- LuPtGe [Pnma]: r2SCAN meta-GGA formation energy per atom -1.18 eV per atom
- ScSbTe [Pnma]: r2SCAN meta-GGA r2SCAN λep at 0.1 e⁻/atom doping 0.66, logarithmic average phonon frequency ω_log at a doping of 0.1 electrons per atom in r2SCAN 11.7 meV, Tc (anisotropic, r2SCAN, 0.1 e⁻/atom doping) 3.9 K, SC transition temperature (r2SCAN, electron-doped, 0.1 e⁻/atom) 3.8 K
- cubic double perovskite WZnBa₂O₆: G0W0 from r2SCAN calculated difference between the direct and fundamental G0W0 band gaps without excitonic effects 0.06 eV
- Y₄Si₂O₇S₃ [I4₁/amd]: HSE06 hybrid DFT calculated band gap Eg 3.53 eV; vs observed: band gap 3.6 eV (approximate)